Computed values

| formula | symmetry | system | method | remark | result |
|---|---|---|---|---|---|
| the reactant complex of the gas-phase ligand exchange HfHF3 + AlH3 → HfH2F2 + AlH2F | - | singlet | ωB97X-D3(BJ) | - | Al–F distance (bond formed in the reaction) 3.81 Å; MBO(Al–F) for the bond formed during the reaction 0.00 |
| wurtzite BeO | P63mc | Li on Be's site next to interstitial H, in its lowest form at each charge | HSEsol | the pair may not be bound; not checked against measurements | relaxation volume of the defect with charge -2, electron chemical potential at the VBM 12.2 Å³; relaxation volume in charge state -2 with the Fermi level at the conduction band minimum -3.7 Å³; sensitivity of the defect formation energy to biaxial tensile strain in the (001) plane, charge state -2, electron chemical potential at the VBM -408 meV/%; rate of change of the formation energy with uniaxial-stress tensile strain along [100], q = -2, Fermi energy at the valence band edge, lowest value over orientations -159 meV/%; strain coefficient of the formation energy (tension positive) for uniaxial loading along [100] with free lateral relaxation, most positive over orientations, charge -2, Fermi level at E_V -149 meV/% |
| α-GaN | - | beryllium–magnesium complex (Beᵢ–Mg_Ga), charge +1, atom: Be with 3 N at 1.66 to 1.71 Å, 1 Mg at 2.26 Å and 4 Ga at 2.26 to 2.60 Å, part of the defect | PBEsol ΔSCF on r2SCAN geometries | such values missed their lab check, which had only other elements | Be 1s XPS chemical shift vs. Be on the Ga site (q = -1) 2.06 eV |
| magnesium-containing Σ = 7 (321)[1̄11] symmetrical tilt boundary in face-centred cubic Rh | - | substitutional (Rh replaced), solute loading 1.23 atoms per nm² | PBEsol + Landauer transport | the same calculation in r2SCAN missed its lab check on pure metals' clean boundaries; may not be converged | additional specific resistance due to the solute 0.033 fΩ m²; specific resistance 0.539 fΩ m²; mean probability of electron backscattering at the interface 55.3 %; specific Landauer conductance (per unit area) 1.026 ×10¹⁵ S/m² |
| Cl loss from Si₂Cl₆* to give SiCl₂SiCl₃* and Cl* on the Si-terminated (101̄2) facet of NbSi₂ already carrying 5.2 I adatoms per nm² | - | simulation cell of 1.53 nm² in the surface plane | harmonic transition-state theory on RPBE//rev-vdW-DF2 | DFT didn't follow the whole path; may be too fast, as any rise to the separated fragments isn't counted | log10 of the reactive uptake coefficient at 300 °C, excluding site blocking by the layer -26.9 |
| hexagonal BN | - | boron vacancy defect (VB), at the measured lattice, charge 0, spin 1/2, about C2v symmetry, nucleus: N with 3 B at 1.45 to 1.46 Å, 4.42 Å from the atom with the most spin, mean of 2 alike | HSE06 | may be spin-contaminated | ¹⁴N isotropic hyperfine coupling constant -11.6 MHz; ¹⁴N dipolar HFCC A_dip (A∥ = A_iso + 2A_dip) -2.48 MHz; ¹⁴N nuclear quadrupole coupling constant 0.47 MHz; η_EFG 0.78; spin density integrated over the atom's Voronoi cell -0.039 electrons; site-projected net spin of s character (PAW sphere) -0.004 electrons |
| zinc-blende GaAs | - | hydrogen–oxygen complex (Hᵢ–O_As), charge 0, C3v symmetry, local vibrational mode: the 3rd highest of 4, shared by the defect's O and H, 2-fold degenerate | PBEsol at r2SCAN's lattice | the cell may be too small | harmonic wavenumber for a supercell of 64 lattice sites with single-k-point sampling 394 cm⁻¹ |
| amorphous indium-zinc oxide (1:1 In:Zn) | - | O atom (bonded to 4 In; 3.73 Å from the defect) at interstitial H (charge -1; as H on metal; nearest metals In at 1.9 Å, Zn at 2.0 Å, In at 2.2 Å, In at 3.0 Å and In at 3.4 Å) | HSE06 on r2SCAN geometries | such values missed their lab check; a learned potential made the glass; usually not the lowest form at this charge; includes a lasting rearrangement of the glass | electric quadrupole coupling constant C_Q of the O-17 nucleus 3.17 MHz |
| the aqueous cleavage of the Sn-O bond of Sn(CH3)(OH)2-OSn(OH)2CH3 (a cluster model of a tin-oxo resist) by two HF | - | 3 further explicit waters, etchant at 1 mol/L, its parts already together, a path on which the metal first binds the new group | PBE0-D3(BJ)/SMD//B3LYP-D4 | this method missed its lab check; the metal has fewer neighbors than in many solids, so may react far more easily than its film; the metal may hold too few waters; ωB97M-V's barriers on metals are below measured ones; forms with a further bridge, which can be much lower, were left out | decadic logarithm of the Eyring–Polanyi rate per bond in s⁻¹ at 25 °C with the pre-formed etchant complex at 1 mol dm⁻³ 7.6 |
| amorphous In-Zn oxide (In:Zn = 2:1) | - | metal atom (of those within 4 Å) whose 1s level changes most at an O vacancy (charge +2) | LAK ΔSCF on r2SCAN geometries | not checked against measurements; a learned potential made the glass; some sites include a lasting rearrangement of the glass | 1-standard-deviation spread of the Zn 2p XPS chemical shift over the 11 sites at which that atom is zinc 0.35 eV |
| amorphous In-Ga-Zn oxide (In:Ga:Zn = 2:3:1) | - | O atom (of a hydroxyl; neighbours Ga at 1.97 Å (which has 5 O), Ga at 1.97 Å (5 O); H at 0.974 Å; 0.97 Å from the defect) at interstitial H (charge +1; as a hydroxyl; nearest metals Ga at 2.4 Å, Ga at 2.5 Å, Ga at 2.9 Å, Ga at 2.9 Å and In at 3.4 Å) | r2SCAN with a full core hole | such values missed their lab check; a learned potential made the glass | defect-induced shift of the same atom's O K-edge onset 1.79 eV; O K-edge XANES centroid shift (same atom, with defect minus without) 0.80 eV |
| amorphous indium gallium zinc oxide with an atomic ratio of In:Ga:Zn = 1:2:1 | - | O atom (bonded to 2 In and 2 Ga at 1.97 to 2.46 Å), pristine structure from quench run 7 | HSE06 on r2SCAN geometries | such values missed their lab check; a learned potential made the glass | electric quadrupole coupling constant C_Q of the O-17 nucleus -2.15 MHz |
| trigonal YOF | - | gold in an interstitial position (Auᵢ) | r2SCAN | the spin is unsure; a lower state may be missing | unpaired electron number in the q = +4 state 1; unpaired electron number in the q = +3 state 0.0; unpaired electron number in the q = +1 state 0.0; μ_Au in the PAW sphere at defect charge state q = +4 0.26 Bohr magnetons |
| hydroxylated α-Al2O3(0001), with 5.1 terminal OH and 5.1 bridging OH per nm² | - | surface O atom (bonded to 2 H and Al; donating an H bond to O; 0.2 Å below the adsorbate-free surface's top heavy atom) beside intact adsorbed HfCl4, coverage 0.73 per nm² | PBEsol ΔSCF on r2SCAN+rVV10 geometries | its lab check passed, but had no case like this; a bond of the surface opens | O 1s binding energy (referenced to the vacuum level of the adsorbate-free surface, calibrated to one measured line) 539.51 eV; O 1s CLS relative to the substrate component 3.00 eV |
| hydroxylated (0001) slab of wurtzite ZnO (bridging OH: 5.6 nm⁻²) | - | surface Zn atom (bonded to 3 O, and to N of the adsorbate; 1.2 Å below the adsorbate-free surface's top heavy atom) beside the adsorbed product of the step O-H* + SnMe(NMe2)3 → O-SnMe(NMe2)2* + HNMe2, adsorbed at a surface density of 0.92 × 10¹⁴ per cm² | PBEsol ΔSCF on r2SCAN+rVV10 geometries | its lab check passed, but had no case like this; the slab has an unscreened polarization field; the slab's own field lowers the top's lines by roughly 0.2 eV against the substrate's; the product may have lower forms | Zn 2p3/2 CLS relative to the substrate component 0.01 eV |
| IrO2 | P42/mnm | Os on O's site | r2SCAN | - | q_Bader(Os) 0.86 e; Os magnetic moment 0 Bohr magnetons; relaxation volume ΔV_rel 13.0 Å³; nearest Os–O separation 2.15 Å; nearest Os–Ir separation 2.21 Å |
| Mg- and W-codoped o-HfO₂ (Pca2₁), Mg at 6.25% and W at 6.25% of the cation sublattice | - | zero stress, single Hf₂₈Mg₂W₂O₆₄ SQS, single domain, axis 1 ∥ long axis, axis 3 ∥ P (fluorite reference) | PBEsol | not checked against measurements | 33 component of the piezoelectric stress tensor e -1.40 C/m2; 31 component of the piezoelectric stress tensor e -2.00 C/m2; 32 component of the piezoelectric stress tensor e -1.42 C/m2; 15 component of the piezoelectric stress tensor e -0.30 C/m2; 24 component of the piezoelectric stress tensor e 0.68 C/m2 |
| ordered Mg₀.₁₂₅Zn₀.₈₇₅Se | F4̄3m, cubic | substitutional phosphorus on the zinc site (PZn), ordered alloy, 24g site, CN = 4 (Se), mean bond 2.46 Å | r2SCAN | - | unpaired electron number in the q = +3 state 0.0; unpaired electron number in the q = +2 state 1; unpaired electron number in the q = +1 state 0.0; unpaired electron number in the q = 0 state 1; unpaired electron number in the q = -1 state 0.0; μ_P in the PAW sphere at defect charge state q = +2 0.13 Bohr magnetons |
| amorphous Si3N4 with 4.3 NH2 and 4.3 NH per nm² | - | etch step (*N)2SiF2 + HF(g) + HF(g) → (*N)SiF3 + *NH + HF(g) (HF breaking the Si-N back bond, with a second HF as the proton's relay; once the site has reacted with 1 HF), at the Si that starts bonded to F at 1.59, F at 1.61, N at 1.73 and N at 1.75 Å, whose 1.73 Å bond breaks, 1.16 nm² cell | transition-state theory on HSE06-D3(BJ)//r2SCAN+rVV10 with a ωB97M-V cluster correction | r2SCAN+rVV10 missed its lab check on barriers; a higher saddle may lie on the way; a proton is already shared or passed in the adsorbed state; its edge-sharing tetrahedra may be unusually reactive; one patch of a glass that a learned potential made; one site of one small amorphous model; the surface is metastable, as it has a lower form | base-10 logarithm of the first-order rate constant in s⁻¹ for reaction of the adsorbed reactant at 25 °C -14.1; base-10 logarithm of the first-order rate constant in s⁻¹ for reaction of the adsorbed reactant at 250 °C -2.6; base-10 logarithm of the first-order rate constant in s⁻¹ for reaction of the adsorbed reactant at 600 °C 3.4 |
| gaseous Ge(NH2)3 | - | name: triamidogermanium | binary-encounter-Bethe (BEB) theory on G0W0 levels//ωB97X-D3(BJ) | not checked against measurements | energy of the electron-impact ionisation cross-section maximum 71 eV |
| FeAl | Pm3̄m, cubic | decohesion between adjacent (211) planes, interlayer spacing 1.16 Å at the cut, mixed Fe/Al termination on both faces | r2SCAN | not checked against measurements; a lower, probably false magnetic state was set aside | unrelaxed cleavage energy (total for both faces) 6.15 J m-2; ideal cleavage strength (rigid separation) 38.5 GPa; opening displacement at peak traction 0.6 Å; ideal work of separation per severed bond (no relaxation) 0.47 eV |
| O interstitial at the asymmetric Σ75 (3 4̄ 0)/(2 1̄1 10) grain boundary in fcc Ir (misorientation 52.2°) | - | site no. 120 of 132 in order of increasing energy from a machine-learning potential, 0.9 solutes per nm² | PBEsol with spin–orbit coupling + Landauer transport | the same calculation in r2SCAN missed its lab check on pure metals' clean boundaries | additional specific resistance due to the solute 0.052 fΩ m²; specific resistance 0.664 fΩ m²; R̄ (incident from (3 4̄ 0) grain) 56.5 %; R̄ (incident from (2 1̄1 10) grain) 55.9 %; specific Landauer conductance (per unit area) 0.8471 ×10¹⁵ S/m² |
| fluorinated monoclinic HfO2(-111), with 18.3 F per nm² | - | one impact of a neutral 25 eV He atom, incident along the normal, aimed at a point 0.1 Å from the highest Hf atom, on a line that passes 0.54 Å from F 1.8 Å above the top and 0.10 Å from Hf at the top, slab at 0 K, depths below the host's highest atom, negative above it | r2SCAN molecular dynamics | one trajectory, not a mean | instantaneous projectile kinetic energy (t = 11.7 fs) 17.99 eV; instantaneous projectile kinetic energy (t = 13.9 fs) 17.92 eV; instantaneous projectile kinetic energy (t = 22.7 fs) 17.50 eV; instantaneous projectile kinetic energy (t = 31.9 fs) 16.36 eV; instantaneous projectile kinetic energy (t = 38.7 fs) 17.58 eV; instantaneous projectile kinetic energy (t = 47.6 fs) 17.70 eV |
| F at the Σ5 (210)[001] symmetric tilt grain boundary in bcc W | - | substitutional (W replaced), solute loading 1.11 atoms per nm² | r2SCAN | - | nearest-neighbour F–W spacing (minimum) 2.18 Å; fluorine solute charge by Bader partitioning -0.82 e; normal expansion relative to the clean grain boundary -0.05 Å |
| (101) surface of α-cristobalite SiO₂ with 4.9 Q³ silanols/nm² | - | band of the antisymmetric Si-O stretch of O bonded to La and two Si (mixed with the Si-O stretch of O bonded to La and Si; one mode per cell) at the reacting site before the step La-O-H* + Hf(NMe2)4 → La-O-Hf(NMe2)3* + HNMe2 (earlier: LaCp3 binds at O-H and loses Cp as CpH, then H2O replaces the grafted group's Cp with OH, releasing CpH (twice)), lateral cell size 1.6 nm² | rev-vdW-DF2 | not checked against measurements; other bonds also changed, which the equation doesn't show | out-of-plane IR intensity per cell 410 km/mol |
| bond cleavage in Ta(NH₂)F₅* yielding Ta(NH₂)F₄* + F* on ε-TaN(101̄1) terminated by N atoms | - | - | harmonic transition-state theory on r2SCAN+rVV10//rev-vdW-DF2 | the same calculation in rev-vdW-DF2 missed its lab check on barriers | log₁₀(k_−1/s⁻¹), reverse step, per site with θ = 1 for each reacting adsorbate, T = 300 °C -1.7 |
| amorphous gallium-zinc oxide (2:1 Ga:Zn) | - | O atom (bonded to 3 Ga; 3.39 Å from the defect) at interstitial H (charge -1; as H on metal; nearest metals Ga at 1.5 Å, Ga at 2.6 Å, Ga at 2.8 Å, Ga at 3.1 Å and Zn at 3.1 Å) | HSE06 on r2SCAN geometries | such values missed their lab check; a learned potential made the glass; usually not the lowest form at this charge; includes a lasting rearrangement of the glass | electric quadrupole coupling constant C_Q of the O-17 nucleus 5.12 MHz |
| diamond cubic Si | - | chlorine–arsenic complex (Clᵢ–As_Si), μ_tot(q = +1) = 1 μB, μ_tot(q = 0) = 0 μB, q = +1 in a metastable atomic configuration | DD-r2SCAN | it has rearranged away from the named sites; one charge is never the lowest (negative U) | mass-weighted displacement ΔQ between charge states +1 and 0 3.16 amu^½ Å; peak atomic displacement for the +1/0 charge-state pair 0.31 Å |
| MnCl₂(101̄4) | - | reaction Mn* + Cl* + C2H6(g) → Mn(C2H5)* + HCl(g) at a top Mn atom (originally bonded to 5 Cl), lateral cell area of 1.58 nm² | HSE06-D3(BJ)//r2SCAN+rVV10 | not checked against measurements | reaction energy for uptake of the ligand 2.71 eV |
| gaseous Cu(nacnac)(C2H4) | - | name: (N,N'-dimethyl-2,4-pentanediiminato)(ethylene)copper | PBE0-D3(BJ)//ωB97X-D3(BJ) | not checked against measurements | vertical ionization potential 6.51 eV; AIE 6.42 eV |
| otherwise H-saturated Ge(001)(2×1) | - | reaction BCl2* + H* → BCl* + HCl(g) (elimination from an adsorbed fragment; the group's Cl leaves with the other site's H, and its B atom bonds to that site) at neighbouring atoms of two dimers in one row (Ge-BCl2 and Ge-H), 2.56 nm² slab cell | transition-state theory on HSE06-D3(BJ)//r2SCAN+rVV10 | not checked against measurements; a higher saddle may lie on the way | decadic logarithm of the kinetic constant for passing over the barrier, k in s⁻¹, at 300 °C -10.0; decadic logarithm of the kinetic constant for passing over the barrier, k in s⁻¹, at 400 °C -6.5; decadic logarithm of the kinetic constant for passing over the barrier, k in s⁻¹, at 500 °C -3.9 |
| gas-phase oxidative addition Rh(C₂H₄)₂(acac) + HI -> RhH(C₂H₄)₂(acac)I (acac = acetylacetonate) | - | acac: acetylacetonate | ωB97X-D3(BJ) | a species has a lower, rearranged form | Hirshfeld partial charge on Rh in the reaction product 0.38 e |